DFT results

Al substituting for Ru at the Σ3 (111)[1-10] symmetric tilt grain boundary in RuAl with the CsCl structure (one antisite atom per 0.62 nm²) was studied in RPBE (remark: not checked against measurements), where its E<sub>seg</sub> at the most stable segregation site, relative to a substitutional site in bulk RuAl (negative if bound) equals -0.57 eV.